compound, symmetry, theory, result
LaTiO2N, No. 4, DFT-r2SCAN, average atomic basin volume of lanthanum from Bader analysis 17.7 Å^3; average atomic basin volume of titanium from Bader analysis 7.0 Å^3; average atomic basin volume of oxygen from Bader analysis 12.1 Å^3; average atomic basin volume of nitrogen from Bader analysis 12.8 Å^3
ScMn3Ge2, No. 194, DFT-r2SCAN, average atomic basin volume of scandium from Bader analysis 12.1 Å^3; average atomic basin volume of manganese from Bader analysis 13.7 Å^3; average atomic basin volume of germanium from Bader analysis 22.6 Å^3
Zr8Fe2Pd, No. 12, DFT-r2SCAN, average atomic basin volume of zirconium from Bader analysis 18.5 Å^3; average atomic basin volume of iron from Bader analysis 22.4 Å^3; average atomic basin volume of palladium from Bader analysis 28.0 Å^3
Tl3Sc2SbSe6, C2/m, r2SCAN+rVV10, average atomic basin volume of thallium from Bader analysis 29.5 Å^3; average atomic basin volume of scandium from Bader analysis 11.1 Å^3; average atomic basin volume of antimony from Bader analysis 21.4 Å^3; average atomic basin volume of selenium from Bader analysis 31.1 Å^3